Simulation summary

Ag3CuAl3 (I4mm), (110) surface, 10.5 Å film by r2SCAN meta-GGA => electronic DOS in a window of about ±0.2 eV centered on the Fermi energy 0.243 states/eV per atom
palladium silicide (P31m), Re_Si (site 2 of 2), on 1 of 9 sublattice sites by optB88-vdW (remark: doubtful: it includes the strain energy of another functional's geometry) => substitution energy 3.26 eV
Ta2V3Sn (P63/mmc), Ga substituting for Sn, 16.7% Ga by HSEsol => electronic DOS in a window of about ±0.4 eV centered on the Fermi energy 0.833 states/eV per atom
MgCd5Te6 (R3), In substituting for Cd (site 1 of 3), 1 in 10 by r2SCAN meta-GGA => lattice constant a 8.049 Å, unit-cell parameter c 22.81 Å, doped-site bond distance d_avg, averaged over the 4 nearest neighbours 2.975 Å, volume change per atom 1.482 %
GaZnIr2 (Cmmm) by r2SCAN meta-GGA => bulk modulus K 241 GPa
VCuK2S4 (Fddd) by HSE06 hybrid DFT => calculated largest eigenvalue gap in the neighborhood of the Fermi level 2.356 eV, calculated energy of the lowest unoccupied state relative to the highest occupied state 2.356 eV
CuCaSb (P6_3/mmc), V_Cu⁰, 24-atom supercell, referenced to the pure elements by HSE06 hybrid DFT (remark: doubtful: it includes the strain energy of another functional's geometry) => formation energy E_f 0.52 eV
WNbGeSi3 (P4mm), Si_Nb⁰, 24-atom supercell, referenced to the pure elements by DFT-LDA (remark: doubtful: it includes the strain energy of another functional's geometry) => formation energy E_f 4.25 eV
Al2Pt5Mg (I4/mmm), (100) surface, d_slab = 4.0 Å by DFT (PBEsol) => E_surf 1.82 J/m2
Fe3Pt2Ni (C2/m), (010) surface, 7.9 Å film by r2SCAN+rVV10 => magnetization M 1.80 Bohr magnetons per atom
Ti2ZrSiO8 (Cmmm), V_O⁰ (next to 1 Si and 2 Ti), periodic cell with 48 atoms by r2SCAN0 => calculated largest eigenvalue gap in the neighborhood of the Fermi level 1.823 eV, calculated energy of the lowest unoccupied state relative to the highest occupied state 0.024 eV, cell spin magnetic moment 2 Bohr magnetons, maximum atom-resolved spin moment 0.377 Bohr magnetons
BaScCuSe3 (P21/m), (010) surface, 8.0 Å film by PET-MAD-S 1.6 (machine-learned potential) => E_surf 0.59 J/m2